First-principles data

MACE-MPA-0 (machine-learned potential) predicts that the (1 1 0) surface plane of VK2Br6 (space group C2/m, No. 12) (11.7 Å thick layer) has an E_surf of 0.01 J m-2.